First-principles data

HSE06 predicts that AlMo$_{8}$ (I4/mmm, tetragonal) has a calculated band gap of 0.00 eV.

PBEsol predicts that Na$_{2}$SeCl$_{2}$Br$_{4}$ (I4/m, tetragonal) has a calculated band gap of 2.05 eV.

HSE12 gives Hg$_{3}$GeS$_{2}$Se$_{2}$ (Cmmm, orthorhombic) a calculated band gap of 0.00 eV.

HSE06 predicts that Mg$_{3}$MoN$_{3}$ (Cmcm, orthorhombic) ((001)-plane biaxial strain: -0.8%) has a calculated band gap of 0.00 eV.

EV93 gives a sheet of NpI3 a calculated band gap of 0.44 eV.

HSE06 predicts that Pb5SO8 (P21/c) has a calculated band gap of 3.33 eV.

GW (G₀W₀@HSE06) predicts that NO (P2$_{1}$/c, monoclinic) has a calculated band gap of 7.68 eV.

rVV10 gives C$_{8}$H$_{5}$BrN$_{2}$O$_{6}$ (P$\bar{1}$, triclinic) a calculated band gap of 2.38 eV.

evGW0@r²SCAN predicts that C$_{18}$H$_{14}$O$_{2}$Se$_{2}$ (P$\bar{1}$, triclinic) ((010)-plane biaxial strain: +1.5%) has a calculated band gap of 2.23 eV.

HSE06 predicts that rock-salt TlCl (Fm-3m) (+2% biaxial strain in the (110) plane) has a calculated band gap of 3.32 eV. In experiments on unstrained TlCl (cubic, Pm-3m), the band gap is 3.2 eV.

PBEsol gives NbPSe (P4/nmm) a calculated band gap of 0.00 eV.

HSE12s+SOC predicts that BaLuP$_{2}$O$_{8}$ (P$\bar{3}$m1, trigonal) (pressure: 4 GPa) has a calculated band gap of 0.00 eV.

HSE06 gives PtCuNi (P3m1, trigonal) a calculated band gap of 0.00 eV.

LDA predicts that CoCuP (F$\bar{4}$3m, cubic) has a calculated band gap of 0.00 eV.

HSE06 gives La$_{3}$Sc$_{3}$P$_{2}$As$_{3}$Sb (Cm, monoclinic) a calculated band gap of 0.00 eV.

LDA predicts that Au$_{2}$GeO$_{3}$ (P2$_{1}$/m, monoclinic) has a calculated band gap of 0.00 eV.

HSEsol gives α-MoB (uniaxial strain ε = +3% along [001]) a calculated band gap of 0.00 eV. Experimentally, unstrained MoB (α, I41/amd) has a band gap of 0 eV (metallic, no gap).

r²SCAN+rVV10+SOC gives ScInS2 (P63/mmc) (+1% biaxial strain in the (10-10) plane) a calculated band gap of 0.64 eV.

M06-SX predicts that InBiTa$_{2}$O$_{8}$ (I$\bar{4}$, tetragonal) has a calculated band gap of 3.46 eV.

HISS predicts that Fe$_{3}$CoPdCu (P3m1, trigonal) has a calculated band gap of 0.00 eV.

HSE06 gives HfTa$_{2}$Ge$_{2}$ (P4/mbm, tetragonal) (uniaxially strained by +2% along [110], zero transverse strain) a calculated band gap of 0.00 eV.

HSE06 predicts that TaSiAs (P3$_{1}$12, trigonal) has a calculated band gap of 0.00 eV.

vdW-DF-C09 gives MgAg2SiTeSe3 (Cc) a calculated band gap of 0.00 eV.

N12 predicts that Zr$_{2}$ZnN (Cmcm, orthorhombic) has a calculated band gap of 0.00 eV.